Within ωB97M-V/SMD//B3LYP-D4, the aqueous cleavage of the Ga-As bond of Ga(OH)2(H2O)-AsH2 (a cluster model of GaAs) by water (3 further explicit waters, in pure water, hydrolysis) (remark: this method missed its lab check; includes the metal's uptake of water; the metal may hold too few waters) is found to have a ΔEel(separated reactants → reactant complex) of -61.9 kJ mol⁻¹, an electronic energy of the first transition state relative to the separated reactants (H transfer) of 28.2 kJ/mol, an electronic energy of the intermediate relative to the separated reactants (with the bond whole and no new group other than water on the metal) of -17.7 kJ/mol and a ΔEel(separated reactants → product complex) of -38.9 kJ mol⁻¹.

The reaction Si(nBu)(OH)3 → Si(nBu)(OH)2* + OH* (Si(nBu)(OH)3 = butyltrihydroxysilane) on W (110), bare (simulation cell cross-section 1.13 nm²) was studied in rev-vdW-DF2//r²SCAN+rVV10 (remark: r2SCAN+rVV10 missed its lab check on barriers), where its transition-state energy referenced to the reactants at infinite separation equals -1.66 eV.

Within r²SCAN-D4//ωB97X-D3(BJ), the gas-phase dissociation ZnMe(dmae) → ZnMe + dmae (dmae: 2-dimethylaminoethoxo) (remark: not checked against measurements) is found to have a BDE(0 K) of 3.85 eV.

The band of the antisymmetric Hf-Cl stretch of Cl bonded to Hf (mixed with the skeletal bend at In bonded to six O; antisymmetric In-O stretch of OH bonded to three In; the lower in wavenumber of 2 such; one mode per cell) at the reacting site after the step O-H* + HfCl4 → O-HfCl3* + HCl on hydroxylated bixbyite In2O3(111), with 3.4 bridging OH per nm² (1.8 nm² cell) was studied in DFT (PBEsol) (remark: not checked against measurements; the product may have lower forms; less sure, as it couples to atoms that were held), where its IR intensity per cell with the field normal to the surface equals 0.8 km/mol.

Within r²SCAN on r²SCAN+rVV10 geometries, a polar o-phase (Pca21) ZrO2 (011) film with 8 layers of metal ions and vacuum on both sides (1×2 slab, polar c axis, OH⁻ and H⁺ adsorbed on the positive and negative faces respectively, 3 of each per 76 Å² cell) (remark: not checked against measurements; includes the effect of the field from its faces' net charge; it may have no barrier to the lower form; only metastable) is found to have a slab energy in excess of the bulk crystal and free H2O at 0 K, divided by the total area of both surfaces of 0.934 J m⁻² and a ΔE vs. bulk m-phase (P21/c) and free H2O at 0 K of 325.6 meV per cation.

surface decomposition of AlCl2I* to AlCl2* + I* on the Al termination of θ-CuAl2(001) was studied in RPBE//rev-vdW-DF2, where its transition-state energy relative to the adsorbed reactant equals 0.32 eV and its apparent activation energy relative to the gas-phase reactant equals -0.91 eV.

Within r²SCAN-D4//ωB97X-D3(BJ), the gas-phase ion-pair formation e⁻ + MeCpH → MeCp⁺ + H⁻ + e⁻ (parent molecule: 1-methylcyclopentadiene) (remark: not checked against measurements; a ground state's spin is unsure) is found to have a thermochemical threshold at 0 K of 10.36 eV.

TiO2 (rutile) ((111)-oriented film under +3% biaxial strain, space group Cc) was studied in DFT (PBEsol) (remark: not checked against measurements), where its strain energy relative to the unstrained cell equals 54.3 meV per formula unit and its ⟨σ∥⟩ (tension positive) equals 8.3 GPa.

Within a mean-field microkinetic model on rev-vdW-DF2 (worse than guessing on published processes), thermal ALD of Ir on Ir(111) using Ir(Me-amd)(CO)2 and N2H4 (doses: 10 Pa for 2 s then 100 Pa for 10 s, with 5 s purges, Me-amd: N,N'-dimethylacetamidinate) (remark: this model missed its lab check; the model has no sink for the precursor's carbon, so any that stays limits growth; no sign that the precursor is stable; rests on which adsorbates are assumed to crowd each other; the precursor may go on decomposing, so the real window may end far lower; the film may be impure; by-products leave only because the model's crowding weakens their binding; near this end, growth that counts as self-limited may still rise with the dose) is found to have an ALD window upper limit (scan range 50–400 °C) of 300 °C.

Within r²SCAN+rVV10, an N atom (in C9H24HfN3; bonded to 2 C and Hf, and to Si of the surface) of the adsorbed product of the step Hf(NEtMe)4 → Hf(NEtMe)3* + NEtMe* on bare (100)-oriented silicon surface with asymmetric dimers in a primitive (2×2) pattern (surface coverage 0.85 nm⁻²) (remark: the product may have lower forms) is found to have a shortest N–C bond of 1.48 Å, a maximum N–C bond length of 1.49 Å, a bonded N–Hf distance of 2.25 Å, a N(adsorbate)-Si(surface) bond distance of 1.87 Å and a vertical position with respect to the top non-H surface atom prior to adsorption of 1.3 Å.

gaseous HfCpF3 (name: (cyclopentadienyl)trifluorohafnium) was studied in ωB97M-V//ωB97X-D3(BJ), where its C 2p contribution to the orbital from which the electron is removed in vertical ionisation equals 86 %, its Hf 5d contribution to the orbital from which the electron is removed in vertical ionisation equals 7 %, its F 2p contribution to the orbital from which the electron is removed in vertical ionisation equals 5 % and its r_rms of the orbital vacated on vertical ionisation equals 1.8 Å.

Within scalar-relativistic CCSD(T), an isolated pair of neutral As and Re atoms (lowest electronic state found, relative to the separate atoms) (remark: not checked against measurements) is found to have an interatomic potential energy U(r) at r = 0.6 Å of 1533.9 eV, an interatomic potential energy U(r) at r = 0.7 Å of 845.2 eV, an interatomic potential energy U(r) at r = 0.8 Å of 496.5 eV and an interatomic potential energy U(r) at r = 0.9 Å of 304.7 eV.

Within scalar-relativistic ωB97M-V, an isolated neutral Be–Kr atom pair (ΔE = E_pair − ΣE_atom, lowest electronic state identified) (remark: not checked against measurements) is found to have an interatomic potential energy U(r) at r = 0.35 Å of 901.5 eV, an interatomic potential energy U(r) at r = 0.4 Å of 655.3 eV, an interatomic potential energy U(r) at r = 0.45 Å of 480.6 eV, an interatomic potential energy U(r) at r = 0.5 Å of 358.4 eV, an interatomic potential energy U(r) at r = 0.6 Å of 211.5 eV and an interatomic potential energy U(r) at r = 0.7 Å of 134.5 eV.

A scandium-for-tin substitution in rutile SnO2 (charge state -1) was studied in r2SCAN meta-GGA, where its avg. Bader charge (6 O sites, 2.1 Å from defect center) equals -1.30 e, its avg. Bader charge (2 Sn sites, 3.2 Å from defect center) equals 2.57 e, its avg. Bader charge (4 O sites, 3.6 Å from defect center) equals -1.29 e and its avg. Bader charge (3 Sn sites, 3.7 Å from defect center) equals 2.57 e.

Within rev-vdW-DF2//r²SCAN+rVV10, the reaction PH3(g) → PH2* + H* (dissociative adsorption) at the two atoms of one dimer (bare Si and bare Si) on clean Si0.5Ge0.5(001)-(2×1) strained to Si (−2.0%) (periodic surface cell, 2.36 nm²) (remark: not checked against measurements; one random arrangement of the alloy) is found to have an adsorption energy before reaction (negative if bound) of -1.18 eV and a ΔE_rxn from the separated reactants to the product of -2.01 eV.

interstitial H in amorphous InGaZnO4 of low density (5.53 g/cm³) (168-atom sample no. 3) was studied in HISS (remark: a learned potential made the glass; not checked against measurements), where its E_CBM − ε(+1/-1) for the lowest-energy site at each q (hydride only at q = -1) equals -0.51 eV and its Ec − E(+1/-1), lowest-energy site for each charge state equals -0.31 eV.

Within optB88-vdW//rev-vdW-DF2, the dissociation of adsorbed CH3CH(CH3)NC(CH3)NC(CH2)CH2 into adsorbed CH3C(CH3)NC(CH3)NC(CH2)CH2 and H on Cu(111) (remark: not checked against measurements) is found to have a reaction energy relative to isolated adsorbed species, without coadsorbate interactions of 0.70 eV.

the dissociation of adsorbed Ru(CO)2 into adsorbed Ru(CO) and adsorbed CO on the Ru/Si-terminated (110) surface of CsCl-type RuSi was studied in rev-vdW-DF2, where its Ru–C distance in the transition state, breaking bond equals 2.29 Å, its modulus of the imaginary harmonic frequency of the transition structure on a rigid slab equals 100 cm-1, its net QTAIM charge on the adsorbate in the transition state equals -0.91 e and its ZPE correction to the forward barrier equals -0.04 eV.

the dissociation of adsorbed COOH into adsorbed COH and O on Ru(10-11) was studied in optB88-vdW//rev-vdW-DF2 (remark: the same calculation in rev-vdW-DF2 missed its lab check), where its transition-state energy relative to the adsorbed reactant equals 0.69 eV.

The reaction H2 → H* + H* on Cu2O(100) slab with 5.6 bridge-bonded OH per nm² (native Cu oxide model) (1.43 nm² supercell, gas pressure 10 Pa) was studied in transition-state theory on rev-vdW-DF2//r²SCAN+rVV10 (remark: r2SCAN+rVV10 missed its lab check on barriers; a higher saddle may lie on the way; a lower path may exist; with estimated vibrations), where its log10 of the rate constant from the adsorbed state in s⁻¹ at 250 °C equals -3.4.

An O atom (bonded to 4 In; to 4 In and 1 Zn without the defect; 3.76 Å from the defect) at an O vacancy (charge +2; the missing O was bonded to 3 In and 1 Ga; nearest metals Ga at 2.2 Å, In at 2.3 Å, In at 2.4 Å, In at 2.5 Å and Zn at 3.2 Å) in a-In–Ga–Zn–O with cation ratio In:Ga:Zn = 3:1:2 was studied in r2SCAN meta-GGA (remark: such values missed their lab check; a learned potential made the glass), where its ¹⁷O NMR quadrupolar coupling parameter C_Q equals 1.58 MHz and its asymmetry parameter of the nuclear quadrupole interaction equals 0.84.

Within PBE0-D3(BJ)//ωB97X-D3(BJ), the gas-phase ion-pair formation e⁻ + n-C3F7 → C2F4⁺ + CF3⁻ + e⁻ (parent molecule: heptafluoropropyl radical) (remark: not checked against measurements) is found to have a thermochemical threshold at 0 K of 9.91 eV.

the Nb vacancy on Al-terminated D022 Al3Nb(110) (unreconstructed surface, lowest-energy termination) was studied in RPBE (remark: not checked against measurements), where its E_f^eff at 300 °C (relative to stoichiometric bulk) equals 2.14 eV.

The etch step (*O)3Si(OH) + HF(g) + H2O(g) → (*O)2SiF(OH) + *OH + H2O(g) (HF breaking the Si-O back bond, with H2O as the proton's relay) on amorphous SiO2 with a surface concentration of 1.4 free –OH sites/nm² (initial d(Si-O) = 1.62, 1.63, 1.65, 1.66 Å at the reacting Si, 1.66 Å bond broken, cell area 1.45 nm²) was studied in RPBE//r²SCAN+rVV10 (remark: r2SCAN+rVV10 missed its lab check on barriers; one patch of a glass that a learned potential made; one site of one small amorphous model; the surface is metastable, as it has a lower form), where its ΔE‡ measured from the separated reactants equals 0.45 eV and its transition-state energy relative to the adsorbed products equals 2.00 eV.

Within ωB97M-V//ωB97X-D3(BJ), the gas-phase ion-pair formation e⁻ + Ga(EtCp)Me → GaMe⁺ + EtCp⁻ + e⁻ (remark: not checked against measurements) is found to have a thermochemical threshold at 0 K of 7.28 eV.

A zirconium-for-silicon substitution in 3C-SiC (defect conc. 1E20/cm³, charge 0) was studied in HSE06 (partly with r²SCAN force constants) + T-matrix and Boltzmann transport (remark: the same calculation in r2SCAN missed its lab check; may not be converged in the phonon mesh; from a small supercell, whose images affect the defect strongly), where its lattice thermal conductivity at 300 K with a boundary scattering length of 20 nm equals 31.1 W/(m K), its lattice thermal conductivity at 300 K with a boundary scattering length of 100 nm equals 67.7 W/(m K) and its lattice thermal conductivity at 300 K with a boundary scattering length of 1000 nm equals 107 W/(m K).

A Ga atom (with a share of the trapped electrons; neighbours O at 1.89, 1.90 and 1.95 Å; nearest metal In at 2.62 Å; 3.42 Å from the defect) at interstitial H (charge -1; as a hydroxyl; nearest metals Ga at 2.3 Å, Ga at 2.6 Å, Ga at 2.7 Å, In at 2.8 Å and Ga at 3.1 Å) in amorphous In-Ga mixed oxide with a molar In-to-Ga ratio of 1:2 was studied in r2SCAN meta-GGA (remark: such values missed their lab check; a learned potential made the glass; metals trap two of the electrons, and in HSE06 such forms are almost never as stable as charge +1; includes a lasting rearrangement of the glass), where its ⁷¹Ga quadrupolar coupling constant C_Q equals -27.6 MHz and its asymmetry parameter of the nuclear quadrupole interaction equals 0.41.

A freestanding 1.76 nm (100) film of cubic Pt [#225] (9 monolayers, 300 K, transport along [001]) was studied in DFT (PBEsol) (remark: not checked against measurements), where its Sharvin conductance per width GSh/W at a Fermi-level offset of -0.2 eV equals 41.0 G₀/nm, its Sharvin conductance per width GSh/W at a Fermi-level offset of -0.1 eV equals 39.7 G₀/nm, its Sharvin conductance per width GSh/W at a Fermi-level offset of +0.1 eV equals 33.0 G₀/nm and its Sharvin conductance per width GSh/W at a Fermi-level offset of +0.2 eV equals 29.5 G₀/nm.

Within harmonic transition-state theory on r²SCAN+rVV10//rev-vdW-DF2, the splitting of adsorbed SiIN(CH3)2 into adsorbed SiN(CH3)2 and one iodine adatom on the silicon-terminated (210) face of TiSi (axis lengths b < c < a) (remark: the same calculation in rev-vdW-DF2 missed its lab check on barriers) is found to have a lg(k_fwd/s⁻¹) at 200 °C of 11.9, a lg(k_fwd/s⁻¹) at 300 °C of 12.0, a lg(k_fwd/s⁻¹) at 400 °C of 12.1 and a log10 of the reverse rate coefficient in s⁻¹ per surface site at 300 °C, for unit coverages of the reacting species of 12.4.

A Mo atom (bonded to 6 C, and to Mo of the surface) of intact adsorbed Mo(CO)6 on bare (110)-oriented molybdenum surface (surface coverage 0.89 nm⁻²) was studied in PBEsol ΔSCF on r²SCAN+rVV10 geometries (remark: its lab check passed, but had no case like this; partly dissociated, with a bond stretched by over 18%; less sure for a transition metal in a compound), where its Fermi-referenced Mo 3d5/2 XPS binding energy calibrated to a single measured peak equals 228.02 eV and its Mo 3d5/2 core-level shift with respect to the substrate line equals 0.12 eV.

the F_Al defect 2.7 Å beneath the Al-terminated (110) surface of γ-TiAl (orientation in four-atom-cell notation, F does not stay on the site upon relaxation) was studied in r²SCAN+rVV10 on rescaled rev-vdW-DF2 geometries (remark: the same calculation in rev-vdW-DF2 missed its lab check on pure metals; the slab may have a lower magnetic state), where its formation energy of substitutional F on the Al site relative to HF(g) − 1/2 H2(g) and Al(s) equals 1.65 eV and its solute segregation energy (zero at the corresponding site 5.5 Å deep, negative where this site is more stable) equals -0.10 eV.

the dissociation of adsorbed SiHCl3 into adsorbed SiHCl2 and Cl on Si/Ti-terminated C54 TiSi2(131) (a < b < c setting) was studied in optB88-vdW//rev-vdW-DF2 (remark: not checked against measurements), where its reaction energy relative to isolated adsorbed species, without coadsorbate interactions equals -2.15 eV.